First-principles data

compound & symmetry & theory & remark & result \\
\hline
RbPCl3F & P1 & DFT-r2SCAN & - & shear modulus (Hill average) 3.09 GPa; Young's modulus (Hill average) 8.35 GPa; Poisson's ratio (Hill average) 0.352; longitudinal speed of sound in a polycrystal 2.414 km/s; transverse speed of sound in a polycrystal 1.155 km/s \\
La2ZnGa & P4/mmm & PET-OMat-S (machine-learned potential) & - & shear modulus (Hill average) 24.01 GPa; Young's modulus (Hill average) 61.43 GPa; elastic constant C11 66.97 GPa; elastic constant C12 34.63 GPa; elastic constant C13 37.39 GPa; elastic constant C33 64.82 GPa \\
ordered Mg$_{0.2}$Zn$_{0.8}$S & R-3m & DFT-PBEsol & - & shear modulus (Hill average) 49.15 GPa; Young's modulus (Hill average) 125.6 GPa; elastic constant C11 165.0 GPa; elastic constant C12 62.45 GPa; elastic constant C13 55.93 GPa; elastic constant C33 170.8 GPa \\
SnCuGe & F-43m & PET-OMat-S (machine-learned potential) & - & shear modulus (Hill average) 15.72 GPa; Young's modulus (Hill average) 44.07 GPa; elastic constant C11 112.0 GPa; elastic constant C12 56.40 GPa; elastic constant C44 10.53 GPa; Poisson's ratio (Hill average) 0.402 \\
Y$_2$InSe & R-3m & PET-MAD-S 1.6 (machine-learned potential) & - & shear modulus (Hill average) 27.33 GPa; Young's modulus (Hill average) 71.74 GPa; elastic constant C11 92.97 GPa; elastic constant C12 34.55 GPa; elastic constant C13 58.65 GPa; elastic constant C33 89.47 GPa \\
Rb2BaSrI6 & R3 & MACE-MPA-0 (machine-learned potential) & - & shear modulus (Hill average) 3.87 GPa; Young's modulus (Hill average) 10.61 GPa; elastic constant C11 20.18 GPa; elastic constant C12 12.17 GPa; elastic constant C13 11.83 GPa; elastic constant C33 14.64 GPa \\
Fe$_2$CoPt$_3$ & P2/m & EAM (force field) & - & shear modulus (Hill average) 59.91 GPa; Young's modulus (Hill average) 164.8 GPa; Poisson's ratio (Hill average) 0.375; longitudinal speed of sound in a polycrystal 4.292 km/s; transverse speed of sound in a polycrystal 1.917 km/s; elastic Debye temperature 275.1 K \\
Ag$_2$GeSe$_2$Te & Cmc2$_1$ & DFT-PBEsol & - & shear modulus (Hill average) 14.57 GPa; Young's modulus (Hill average) 40.00 GPa; Poisson's ratio (Hill average) 0.372; longitudinal speed of sound in a polycrystal 3.470 km/s; transverse speed of sound in a polycrystal 1.565 km/s; elastic Debye temperature 175.8 K \\
In$_7$P$_4$Sb$_3$ & R3m & DFT-PBEsol & - & shear modulus (Hill average) 25.20 GPa; Young's modulus (Hill average) 65.28 GPa; elastic constant C11 91.32 GPa; elastic constant C12 35.38 GPa; elastic constant C13 31.12 GPa; elastic constant C33 100.5 GPa \\
ZnBe4S2Se3 & Imm2 & PET-MAD-S 1.6 (machine-learned potential) & - & shear modulus (Hill average) 53.13 GPa; Young's modulus (Hill average) 130.6 GPa; Poisson's ratio (Hill average) 0.229; longitudinal speed of sound in a polycrystal 6.206 km/s; transverse speed of sound in a polycrystal 3.679 km/s; elastic Debye temperature 471.5 K \\
InAl$_4$As$_3$Bi$_2$ & Imm2 & DFT-PBEsol & - & shear modulus (Hill average) 28.28 GPa; Young's modulus (Hill average) 72.45 GPa; Poisson's ratio (Hill average) 0.281; longitudinal speed of sound in a polycrystal 4.199 km/s; transverse speed of sound in a polycrystal 2.317 km/s; elastic Debye temperature 255.3 K \\
ordered Sn$_{0.375}$Ge$_{0.25}$Si$_{0.375}$ & Cm & DFT-PBEsol & - & shear modulus (Hill average) 37.47 GPa; Young's modulus (Hill average) 93.56 GPa; highest zone-centre vibration of the computed cell 371.8 cm⁻¹; energy of mixing from Ge5Si3 and Sn5Si3 in the Cm structure 27.12 meV/atom; Poisson's ratio (Hill average) 0.248; Vickers hardness (empirical estimate) 5.658 GPa \\
Sn2AsS & R-3m & MACE-MPA-0 (machine-learned potential) & - & shear modulus (Hill average) 22.42 GPa; Young's modulus (Hill average) 59.26 GPa; elastic constant C11 88.92 GPa; elastic constant C12 40.40 GPa; elastic constant C13 44.00 GPa; elastic constant C33 67.10 GPa \\
VAg$_3$Cu$_2$ & P4/mmm & PET-MAD-S 1.6 (machine-learned potential) & not the ground state & shear modulus (Hill average) 43.74 GPa; Young's modulus (Hill average) 117.3 GPa; elastic constant C11 210.2 GPa; elastic constant C12 70.58 GPa; elastic constant C13 99.97 GPa; elastic constant C33 153.8 GPa \\
TiSnPt$_2$S$_7$Te & Cm & DFT-PBEsol & - & shear modulus (Hill average) 25.48 GPa; Young's modulus (Hill average) 65.11 GPa; highest zone-centre vibration of the computed cell 411.0 cm⁻¹; energy of mixing from Sn2Pt2S7Te and Ti2Pt2S7Te in the Cm structure 14.26 meV/atom; Poisson's ratio (Hill average) 0.278; longitudinal speed of sound in a polycrystal 3.736 km/s \\
YGaN$_2$ & P-4m2 & PET-MAD-S 1.6 (machine-learned potential) & - & shear modulus (Hill average) 42.76 GPa; Young's modulus (Hill average) 116.4 GPa; elastic constant C11 237.0 GPa; elastic constant C12 69.45 GPa; elastic constant C13 123.2 GPa; elastic constant C33 158.1 GPa \\
FrAlS$_2$ & C2/c & PET-MAD-S 1.6+D3(BJ) (machine-learned potential) & - & shear modulus (Hill average) 9.04 GPa; Young's modulus (Hill average) 23.43 GPa; Poisson's ratio (Hill average) 0.296; longitudinal speed of sound in a polycrystal 2.775 km/s; transverse speed of sound in a polycrystal 1.494 km/s; elastic Debye temperature 156.1 K \\
ordered GaP$_{0.5}$As$_{0.25}$Sb$_{0.25}$ & P3m1 & GFN1-xTB (tight binding) & - & shear modulus (Hill average) 27.67 GPa; Young's modulus (Hill average) 72.31 GPa; elastic constant C11 99.79 GPa; elastic constant C12 49.61 GPa; elastic constant C13 32.56 GPa; elastic constant C33 132.9 GPa \\
BiSbSiO$_5$ & Cm & MACE-MPA-0+D3(BJ) (machine-learned potential) & - & shear modulus (Hill average) 42.15 GPa; Young's modulus (Hill average) 102.7 GPa; highest zone-centre vibration of the computed cell 1004 cm⁻¹; energy of mixing from Bi2SiO5 and Sb2SiO5 in the Cmc21 structure -5.212 meV/atom; Poisson's ratio (Hill average) 0.218; longitudinal speed of sound in a polycrystal 4.225 km/s \\
KRbCdZn$_2$Se$_4$ & Cm & SevenNet-l3i5+D3(BJ) (machine-learned potential) & - & shear modulus (Hill average) 12.99 GPa; Young's modulus (Hill average) 34.00 GPa; Poisson's ratio (Hill average) 0.309; longitudinal speed of sound in a polycrystal 3.120 km/s; transverse speed of sound in a polycrystal 1.641 km/s; elastic Debye temperature 184.1 K \\
NbPt4 & I4/m & PET-OMat-S (machine-learned potential) & - & shear modulus (Hill average) 83.92 GPa; Young's modulus (Hill average) 226.0 GPa; elastic constant C11 339.4 GPa; elastic constant C12 181.9 GPa; elastic constant C13 210.7 GPa; elastic constant C33 324.5 GPa \\
PbB$_2$HfSe$_6$ & R-3 & MACE-MPA-0 (machine-learned potential) & - & shear modulus (Hill average) 16.04 GPa; Young's modulus (Hill average) 42.66 GPa; elastic constant C11 77.89 GPa; elastic constant C12 35.22 GPa; elastic constant C13 29.19 GPa; elastic constant C33 47.90 GPa \\
Zn$_5$MgS$_6$ & C2/m & DFT-PBEsol & - & shear modulus (Hill average) 40.46 GPa; Young's modulus (Hill average) 104.4 GPa; Poisson's ratio (Hill average) 0.290; longitudinal speed of sound in a polycrystal 5.420 km/s; transverse speed of sound in a polycrystal 2.948 km/s \\
Mg$_2$Pd$_3$Zn & P4/mmm & SevenNet-0 (machine-learned potential) & doubtful: it relaxed to a cell whose proportions differ from the given one's by over 8% & shear modulus (Hill average) 21.79 GPa; Young's modulus (Hill average) 61.30 GPa; elastic constant C11 119.5 GPa; elastic constant C12 100.8 GPa; elastic constant C13 106.7 GPa; elastic constant C33 123.0 GPa \\